{"compound": "ScIrCoIn", "space_group": "F-43m", "method": "PBEsol+DMFT", "maximum dynamically screened moment of a d shell in the paramagnetic state [Bohr magnetons]": 0.309, "largest equal-time local magnetic moment of any d shell [Bohr magnetons]": 1.461, "ratio of the quasiparticle effective mass to the band mass": 1.613}
{"compound": "half-Heusler HfIrSb", "space_group": "F-43m", "method": "MACE-MPA-0 (machine-learned potential)", "mean atomic volume [Å3/atom]": 21.1}
{"compound": "Al2RuPd", "space_group": "No. 225", "method": "HSE06", "lowest q = 0 optical phonon frequency ν_opt (minus sign if imaginary) [cm⁻¹]": 198.5}
{"compound": "BeZn4S5", "space_group": "No. 119", "system": "+2.4% biaxial strain parallel to (001), zero out-of-plane strain", "method": "r2SCAN+D3(BJ)", "average high-frequency dielectric constant": 5.321, "zero-frequency electronic refractive index (directional average)": 2.307, "optical anisotropy Δn (n_e − n_o)": -0.005}
{"compound": "eta-Ti3N2", "space_group": "No. 166", "system": "P = 20 GPa", "method": "GGA-PBEsol", "lowest q = 0 optical phonon frequency ν_opt (minus sign if imaginary) [cm⁻¹]": 143.9}
{"compound": "SnGePAs", "space_group": "R3m", "method": "r²SCAN", "formation enthalpy [eV/atom]": 0.15}
{"compound": "WTi3CN", "space_group": "No. 38", "method": "HISS", "electronic density of states near the Fermi level (within about 0.2 eV) [states/eV per atom]": 0.381}
{"compound": "Li2Ga", "space_group": "No. 63", "method": "GGA-PBEsol", "computed band gap [eV]": 0.00}
{"compound": "AuZn2", "space_group": "No. 12", "method": "HSE12s", "computed band gap [eV]": 0.00}
{"compound": "ZrS2", "space_group": "No. 227", "method": "r²SCAN", "mean atomic volume [Å3/atom]": 23.9}
{"compound": "HfTeSe2S2", "space_group": "No. 2", "method": "rVV10", "mean atomic volume [Å3/atom]": 25.8}
{"compound": "TiTa2Nb3C3", "space_group": "No. 146", "method": "r2SCAN+SOC", "mean atomic volume [Å3/atom]": 13.8}
{"compound": "NaSr4B3N6", "space_group": "Im-3m", "method": "r²SCAN", "average lattice thermal conductivity at 300 K [W/(m K)]": 4.025, "average lattice thermal conductivity of the isotopically pure crystal at 300 K [W/(m K)]": 4.035}
{"compound": "CsKOsO4", "space_group": "I-4", "system": "on the lattice of CsRbOsO4", "method": "HISS+SOC", "computed min. direct gap [eV]": 3.313}
{"compound": "ordered ZnS0.5Se0.25Te0.25", "space_group": "No. 115", "method": "mTASK", "computed min. direct gap [eV]": 2.698}
{"compound": "TlBi", "space_group": "P4/mmm", "method": "r2SCAN-L", "mean atomic volume [Å3/atom]": 32.6}